DFT results

At the r2SCAN level, tetragonal Co2Pd3 in I4/mmm, tetragonal shows a modulus of rigidity of 59 GPa and a Young's modulus of elasticity of 161 GPa. According to r2SCAN, hexagonal In2MgN4Sr2 in P-6m2, hexagonal has a total magnetic moment per atom of 0.00 μB/atom. At the r2SCAN level, tetragonal AuCu8Mn4Ni3 in P4mm, tetragonal shows a total magnetic moment per atom of 0.00 μB/atom. At the r2SCAN level, rhombohedral BaCs4I6 in R-3c, rhombohedral shows a K_0 of 9 GPa.